Calculated properties

## Zn at the symmetric Σ9 (221)[1-10] tilt GB in Mo (bcc), substituted for Mo, areal solute concentration 3.36 atoms/nm²
r2SCAN + Landauer transport results
remark: this method missed its lab check on pure metals' clean boundaries; may not be converged
change in specific resistance relative to the clean grain boundary: 0.156 fΩ m²
AR: 1.05 fΩ m²
mean electron reflection probability: 55.7 %
area-normalised Landauer conductance, G/A: 0.5306 ×10¹⁵ S/m²